First-principles data

crystal & space group & system & theory & remark & result \\
\hline
hexagonal PdMoP2 & P63/mmc & neutral palladium vacancy, 32-atom cell & r2SCAN meta-GGA & - & density of states within about 0.4 eV of the Fermi energy 0.342 states/eV per atom \\
hexagonal Nb3V2N5 & P-6m2 & neutral niobium vacancy (site 1 of 2), 40-atom cell & DFT (PBEsol) & - & density of states within about 0.4 eV of the Fermi energy 0.281 states/eV per atom \\
Hf5ZnSb3 & P63/mcm & In substituting for Sb, 16.7% In & AM05 & - & density of states within about 0.4 eV of the Fermi energy 0.520 states/eV per atom \\
Hf3Cu2Zn3 & P-62m & neutral Cu vacancy, 24-atom cell & r2SCAN+SOC & - & density of states within about 0.4 eV of the Fermi energy 0.760 states/eV per atom \\
orthorhombic CoCuAl6 & Pmmm & neutral copper-on-cobalt antisite defect, 32-atom cell & TM & - & density of states within about 0.4 eV of the Fermi energy 0.436 states/eV per atom \\
cubic MgGa3 & Pm-3m & neutral gallium self-interstitial, 32-atom cell & HSE06 hybrid DFT & doubtful & density of states within about 0.4 eV of the Fermi energy 0.304 states/eV per atom \\
tetragonal GaAlNP & P-4m2 & substitutional lead impurity at the aluminum site, 1 in 8 & HSE06 hybrid DFT & - & density of states within about 0.4 eV of the Fermi energy 0.053 states/eV per atom \\
orthorhombic MnFe3Zn2Al2 & Fmmm & - & DFT (PBEsol) & - & density of states within about 0.4 eV of the Fermi energy 0.664 states/eV per atom; electron spin polarization in an energy window around E_F -47.12 %; polycrystalline shear modulus in the Voigt-Reuss-Hill approximation 63.13 GPa; Hill-averaged Young's modulus 166.3 GPa; highest zone-center phonon frequency of the computed cell 364.2 cm-1; largest local spin magnetic moment μ_spin 2.624 μB \\
HfZr3Ta2N6 & Cm & Cl substituting for N (next to 2 Hf, 2 Ta and 2 Zr), 1 in 18 & optPBE-vdW & - & density of states within about 0.4 eV of the Fermi energy 0.357 states/eV per atom \\
CuTaNbSb3 & I212121 & - & WC & - & density of states within about 0.4 eV of the Fermi energy 0.561 states/eV per atom \\
cubic ZrCuGa & F-43m & substitutional hafnium impurity at the zirconium site, 1 in 8 & r2SCAN+SOC & - & density of states within about 0.4 eV of the Fermi energy 0.194 states/eV per atom \\
hexagonal CaPd2Ga3 & P6/mmm & - & r2SCAN meta-GGA & - & density of states within about 0.4 eV of the Fermi energy 0.406 states/eV per atom \\